DFT results

Gd6H2C3O [C2/m] by r2SCAN meta-GGA → N(EF) 0.20 per eV per atom
Nb2TeSe3 [P3m1, trigonal] by r2SCAN+rVV10 → N(EF) 0.37 per eV per atom
FeNiPtCu [I-4m2, tetragonal] by r2SCAN meta-GGA → N(EF) 0.43 per eV per atom
LaAgAuAl2 [I-4m2, tetragonal] by r2SCAN meta-GGA → N(EF) 0.53 per eV per atom
Ca2Pt3Zn [R-3m, rhombohedral] by r2SCAN meta-GGA → N(EF) 0.29 per eV per atom
TiNbVSn [F-43m] by r2SCAN meta-GGA → N(EF) 0.076 per eV per atom
HfNi4Rh [F-43m, cubic] by r2SCAN meta-GGA → N(EF) 0.83 per eV per atom
Mg3Pt5 [Pbam, orthorhombic] by r2SCAN meta-GGA → N(EF) 0.48 per eV per atom